Compound & Space group & Functional & Remark & Mixing energy relative to Cu$_{2}$HgIn$_{2}$S$_{5}$ and Cu$_{2}$HgIn$_{2}$Se$_{5}$ in the Cm structure [meV/atom] \\
\hline
Cu2HgIn2Se3S2 & Cm & N12-SX & doubtful: it includes the strain energy of another functional's geometry & 1.574 \\